Simulation summary

Formula	Case	Functional	Remark	Energy shift upon doping of the lowest component of the split valence band maximum [eV]	Spectral weight of the lowest VBM-derived level [%]	Doping-induced shift of the second-lowest sublevel of the split valence band edge [eV]	VBM spectral weight (second split component from the bottom) [%]
CdTe:Sb (F-43m, N_Sb = 9.0×10²⁰ cm⁻³, 6.25% of Te sites)	periodic array of neutral dopants, at the undoped r2SCAN+rVV10 lattice, no spin-orbit coupling	r2SCAN	not checked against measurements	-0.430	15	0.220	84